Simulation summary

crystal  system  theory  remark  log10(forward rate / 1 s⁻¹) at 125 °C  log10(forward rate / 1 s⁻¹) at 400 °C
•Si≡(Ge,O,Si) dangling bond near the interface of the HfO2/SiO2/Si0.5Ge0.5(001) stack with the Si0.5Ge0.5 strained to Si  0.4 Å into the Si0.5Ge0.5 from interface 4, the lower (001) face of Si0.5Ge0.5 against SiO2, total charge 0, reaction: among the atoms of Si• + HF, a step that breaks Hf-F and forms Si-F  RPBE + transition-state theory with a kT/h prefactor  one path at one site in one model; a more direct path may be much lower; the reactants have a lower arrangement; not checked against measurements  -4.2  3.0